DFT results

Task: estimate the DFT-HSE06 result for orthorhombic K2BeSe2 (#72).
Answer: calculated smallest direct band-gap energy Eg,dir 3.98 eV